Simulation summary

With HSE06 ΔSCF on r2SCAN+rVV10 geometries, we obtain for a surface In atom (bonded to 5 O; 1.5 Å below the adsorbate-free surface's top heavy atom) beside the adsorbed product of the step O-GaMe2* + H2O → O-GaMe(OH)* + CH4 (earlier: GaMe3 binds at O-H and loses Me as CH4) on hydroxylated (111)-oriented slab of bixbyite In2O3 with 3.4 bridged OH groups per nm² (adsorbed at an areal density of 0.56/nm²) (remark: its lab check passed, but had no case like this; its calibration, in a metal, may not carry over; the product may have lower forms) an E_B(In 3d5/2) (adsorbate-free surface E_vac = 0, calibrated to one experimental line) of 448.81 eV.

With HSE06 ΔSCF on r2SCAN+rVV10 geometries, we obtain for an In atom (in C2H7InNO; bonded to O and N, and to 2 O of the surface) of the adsorbed product of the step O-In(NMe2)2* + H2O → O-In(NMe2)(OH)* + HNMe2 (earlier: In(NMe2)3 monomer binds at O-H and loses NMe2 as HNMe2) on hydroxylated wurtzite ZnO(0001) surface with 5.6 OH per nm² in bridge sites (adsorbed at an areal density of 0.92/nm²) (remark: its lab check passed, but had no case like this; the slab has an unscreened polarization field; the slab's own field lowers the top's lines by roughly 0.2 eV against the substrate's; its calibration, in a metal, may not carry over; the product may have lower forms) an E_B(In 3d5/2) (adsorbate-free surface E_vac = 0, calibrated to one experimental line) of 447.48 eV.

Calculations on an In atom (in C2H6In; bonded to 2 C, and to 2 O of the surface) of the adsorbed product of the step O-H* + InMe3 → O-InMe2* + CH4 on GaAs(110), with one OH on each top Ga and one H on each top As (coverage 0.74 per nm²) with PBEsol ΔSCF on r2SCAN+rVV10 geometries (remark: its lab check passed, but had no case like this; the surface is metastable, as it has a lower form; its calibration, in a metal, may not carry over; the product may have lower forms) yield an E_B(In 3d5/2) (adsorbate-free surface E_vac = 0, calibrated to one experimental line) of 448.81 eV.

Calculations on an In atom (in Cl2In; bonded to 2 Cl, and to Ta of the surface) of reacted InCl3 (split into Cl2In (on Ta) and Cl (on Ta)) on structurally distorted (100)-oriented cubic TaN with a bare surface (adsorbed at an areal density of 0.65/nm²) with r2SCAN ΔSCF on r2SCAN+rVV10 geometries (remark: its lab check passed, but had no case like this; the thin slab distorts; the surface is metastable, as it has a lower form; the slab is probably too thin, so it may be 0.4 eV off; its calibration, in a metal, may not carry over; other products may be lower) yield an In 3d5/2 core-level binding energy (CLBE, Fermi-level reference, aligned to one measured peak) of 444.30 eV.